First-principles data

At the PBEsol level, a MgYRh(010) slab in #62 (thickness t = 8.1 Å) shows a surface energy of 1.30 J/m².
At the r2SCAN level, a Hf3P(010) slab in #63 (thickness t = 10.2 Å) shows a surface energy of 2.03 J/m².
At the PBEsol level, an Ag9Cu(110) slab in #123 (thickness t = 4.1 Å) shows a surface energy of 1.17 J/m².
According to PBEsol, the (10-10) surface of InAl2C in P63/mmc (10.8 Å film) has a surface energy of 1.44 J/m².
At the r2SCAN level, a Ca8Rh(111) slab in #225 (thickness t = 6.4 Å) shows a surface energy of 0.42 J/m².
According to HSE06, a Pb3Sn2Se2Te3(110) slab in #12 (thickness t = 8.3 Å) (remark: doubtful: it includes the strain energy of another functional's geometry) has a surface energy of 0.28 J/m².
According to LDA, a Sc4Pt2AuAg(11-20) slab in #166 (thickness t = 11.7 Å) (remark: doubtful: it includes the strain energy of another functional's geometry) has a surface energy of 1.52 J/m².
According to MACE-MPA-0 (machine-learned potential), an YbAgBi(10-10) slab in #186 (thickness t = 8.3 Å) has a surface energy of 0.77 J/m².
According to r2SCAN+rVV10, a LaCu2InO4(11-20) slab in #164 (thickness t = 9.0 Å) has a surface energy of 0.77 J/m².
According to r2SCAN, a Ca4BiTe2I(100) slab in #139 (thickness t = 9.5 Å) has a surface energy of 0.35 J/m².
According to r2SCAN+D3(BJ), the (100) surface of Li5CuO4 in P-1 (9.9 Å film) has a surface energy of 0.96 J/m².
According to HSE06, the (10-11) surface of NiCu in R-3m (4.3 Å film) (remark: doubtful: it includes the strain energy of another functional's geometry) has a surface energy of 1.45 J/m².